1. freestanding HfO2 membrane with (-101) faces and 8 cation layers, derived from the monoclinic P21/c polymorph, clean surface: r2SCAN+rVV10 (remark: not checked against measurements) tensile (+) or compressive (−) surface stress along the cell's 5.18 Å axis -2.18 N/m, in-plane surface stress normal to the 5.18 Å lattice vector (positive = tensile) 5.47 N/m, magnitude of the surface stress fxy (x along the 5.18 Å cell edge) 0.01 N/m